We ran r2SCAN on Ba2CPNBr2 (space group Cm) and found that its mean nearest-neighbour (NN) distance of bromine for a coordination number of 4 is 3.319 angstrom.